Simulation summary

Compound & Symmetry & System & Method & Remark & Work function [eV] \\
\hline
Cu5Ag2(0001) & R-3m & thickness t = 14.8 Å & r²SCAN & doubtful & 4.51 \\
CrAs2(110) & C2/m & thickness t = 8.8 Å & r²SCAN & doubtful & 4.80 \\
ordered PdIn0.5Al0.5 & - & (110)-oriented slab, about 9 Å thick, with zinc in place of the outermost aluminum & rMS-RPBEl & - & 4.48 \\
ZrSc3(110) & P4/mmm & thickness t = 6.8 Å & HSE & - & 2.92 \\
PtNi2 & C2/m & (100) surface, 3.9 Å film & r²SCAN & - & 4.44 \\
Ru5NbTi4(110) & P4/mmm & thickness t = 6.5 Å & BLYP & - & 3.84 \\
PtCo4Ir2(100) & Imm2 & thickness t = 3.9 Å & DFT-LDA & - & 4.76 \\
Co2BaN2 & - & (101)-oriented slab, around 8 Å in thickness, indices relative to the ordered structure's axes & GGA-PBEsol & - & 3.49 \\